- oxygen vacancy (V_O) close to the interface between amorphous Y2O3 and amorphous SiO2, layer: amorphous Y2O3, distance from interface 1: 1.3 Å, bonded atoms: 4 Y: hybrid DFT (HSE06) (remark: one site in one model; the glass itself may hold the carrier; this method missed its lab check) thermodynamic charge-state transition energy (+1/0) measured from the valence band top of amorphous Y2O3 4.20 eV, trap level (+1/0) below EC of a-Y2O3 0.95 eV, thermodynamic charge-state transition energy (+1/0) measured from the valence band top of amorphous SiO2 5.66 eV, trap level (+1/0) below EC of a-SiO2 1.81 eV